MgCu4Si2 (R-3m); r2SCAN meta-GGA; spectral extent of optical hyperbolicity: 0.00 eV; mean ε2 over 800–2500 nm (interband only, no Drude term): 7.9
Ca2LaCu2Al7 (R-3m); r2SCAN meta-GGA; spectral extent of optical hyperbolicity: 0.00 eV; mean ε2 over 800–2500 nm (interband only, no Drude term): 42
Ca8RhIn2 (C2/m); r2SCAN meta-GGA; spectral extent of optical hyperbolicity: 0.00 eV; mean ε2 over 800–2500 nm (interband only, no Drude term): 29
orthorhombic YMg2Ir (Cmcm, orthorhombic); r2SCAN meta-GGA; spectral extent of optical hyperbolicity: 0.00 eV; mean ε2 over 800–2500 nm (interband only, no Drude term): 31
YGa5Al (P4/mmm); r2SCAN meta-GGA; spectral extent of optical hyperbolicity: 0.00 eV; mean ε2 over 800–2500 nm (interband only, no Drude term): 62
monoclinic Ti3CO3 (P2_1/m, monoclinic); r2SCAN meta-GGA; spectral extent of optical hyperbolicity: 0.48 eV; mean ε2 over 800–2500 nm (interband only, no Drude term): 21
tetragonal SrLa2Au (P4mm, tetragonal); r2SCAN meta-GGA; spectral extent of optical hyperbolicity: 0.00 eV; mean ε2 over 800–2500 nm (interband only, no Drude term): 36
orthorhombic BaRh5P2 (Immm, orthorhombic); r2SCAN meta-GGA; spectral extent of optical hyperbolicity: 0.00 eV; mean ε2 over 800–2500 nm (interband only, no Drude term): 38
tetragonal Hf4IrAs (P4/mcc, tetragonal); r2SCAN meta-GGA; spectral extent of optical hyperbolicity: 0.00 eV; mean ε2 over 800–2500 nm (interband only, no Drude term): 40
orthorhombic YbRhAl (Pnma, orthorhombic); r2SCAN meta-GGA; spectral extent of optical hyperbolicity: 0.00 eV; mean ε2 over 800–2500 nm (interband only, no Drude term): 47
orthorhombic YCu5Ga2 (Immm, orthorhombic); r2SCAN meta-GGA; spectral extent of optical hyperbolicity: 0.00 eV; mean ε2 over 800–2500 nm (interband only, no Drude term): 46
tetragonal YZr2Rh3 (P4/mmm, tetragonal); r2SCAN meta-GGA; spectral extent of optical hyperbolicity: 0.00 eV; mean ε2 over 800–2500 nm (interband only, no Drude term): 26
tetragonal SrMgZnIn2 (I-4m2, tetragonal); r2SCAN meta-GGA; spectral extent of optical hyperbolicity: 0.00 eV; mean ε2 over 800–2500 nm (interband only, no Drude term): 16
tetragonal ScGeO (P4/nmm, tetragonal); r2SCAN meta-GGA; spectral extent of optical hyperbolicity: 1.35 eV; mean ε2 over 800–2500 nm (interband only, no Drude term): 2.2
tetragonal CaMgSn6 (P4/mmm, tetragonal); r2SCAN meta-GGA; spectral extent of optical hyperbolicity: 0.00 eV; mean ε2 over 800–2500 nm (interband only, no Drude term): 105
orthorhombic Sr2Pd2In (Immm, orthorhombic); r2SCAN meta-GGA; spectral extent of optical hyperbolicity: 0.00 eV; mean ε2 over 800–2500 nm (interband only, no Drude term): 30
orthorhombic Y4Pt3Ga (Pmm2, orthorhombic); r2SCAN meta-GGA; spectral extent of optical hyperbolicity: 0.00 eV; mean ε2 over 800–2500 nm (interband only, no Drude term): 39
orthorhombic BaYCu10 (Pmmm, orthorhombic); r2SCAN meta-GGA; spectral extent of optical hyperbolicity: 0.00 eV; mean ε2 over 800–2500 nm (interband only, no Drude term): 39
tetragonal CaAu3Si (P4/nmm, tetragonal); r2SCAN meta-GGA; spectral extent of optical hyperbolicity: 0.00 eV; mean ε2 over 800–2500 nm (interband only, no Drude term): 23
monoclinic La8Ag2Al (C2/m, monoclinic); r2SCAN meta-GGA; spectral extent of optical hyperbolicity: 0.00 eV; mean ε2 over 800–2500 nm (interband only, no Drude term): 51
hexagonal LaPd3Ga2 (P6/mmm, hexagonal); r2SCAN meta-GGA; spectral extent of optical hyperbolicity: 0.00 eV; mean ε2 over 800–2500 nm (interband only, no Drude term): 26
Y2Pt3InAl4 (P-4m2); r2SCAN meta-GGA; spectral extent of optical hyperbolicity: 0.00 eV; mean ε2 over 800–2500 nm (interband only, no Drude term): 33
orthorhombic CaAu2Zn5 (Immm, orthorhombic); r2SCAN meta-GGA; spectral extent of optical hyperbolicity: 0.00 eV; mean ε2 over 800–2500 nm (interband only, no Drude term): 49
tetragonal Sc5Mg2 (I4/mmm, tetragonal); r2SCAN meta-GGA; spectral extent of optical hyperbolicity: 0.00 eV; mean ε2 over 800–2500 nm (interband only, no Drude term): 42
hexagonal MgNi6Ge6 (P6/mmm, hexagonal); r2SCAN meta-GGA; spectral extent of optical hyperbolicity: 0.00 eV; mean ε2 over 800–2500 nm (interband only, no Drude term): 39
Sc4NiCu2Ag (R-3m); r2SCAN meta-GGA; spectral extent of optical hyperbolicity: 0.00 eV; mean ε2 over 800–2500 nm (interband only, no Drude term): 16
tetragonal Y4Mg5 (I4/mmm, tetragonal); r2SCAN meta-GGA; spectral extent of optical hyperbolicity: 0.00 eV; mean ε2 over 800–2500 nm (interband only, no Drude term): 45
Sr4In3Ga (Pmm2); r2SCAN meta-GGA; spectral extent of optical hyperbolicity: 0.92 eV; mean ε2 over 800–2500 nm (interband only, no Drude term): 18
hexagonal ScTe (P-6m2, hexagonal); r2SCAN+rVV10; spectral extent of optical hyperbolicity: 0.00 eV; mean ε2 over 800–2500 nm (interband only, no Drude term): 8.0
2H-NbS2; r2SCAN+rVV10; spectral extent of optical hyperbolicity: 0.10 eV; mean ε2 over 800–2500 nm (interband only, no Drude term): 8.8
orthorhombic LaPt5Sn2 (Immm, orthorhombic); r2SCAN meta-GGA; spectral extent of optical hyperbolicity: 0.00 eV; mean ε2 over 800–2500 nm (interband only, no Drude term): 42
tetragonal YNi4B2 (P4_2/mnm, tetragonal); r2SCAN meta-GGA; spectral extent of optical hyperbolicity: 0.00 eV; mean ε2 over 800–2500 nm (interband only, no Drude term): 44